Computed values

Compound & Case & Theory & Remark & O 1s BE (vs. E$_{vac}$ of the adsorbate-free surface, one-point calibration to experiment) [eV] & O 1s core-level shift with respect to the substrate line [eV] & Initial-state component of the O 1s binding energy shift with respect to the substrate line [eV] & Final-state contribution to the O 1s core-level shift relative to the substrate peak [eV] \\
\hline
α-cristobalite SiO2(101) with 4.9 single silanols per nm² & surface O atom (bonded to H and Si, and to In of the adsorbate; donating an H bond to O; level with the adsorbate-free surface's top heavy atom) beside intact adsorbed InEt3, coverage 0.61 per nm² & r²SCAN ΔSCF on r²SCAN+rVV10 geometries & its lab check passed, but had no case like this & 538.64 & 0.67 & 0.56 & 0.11 \\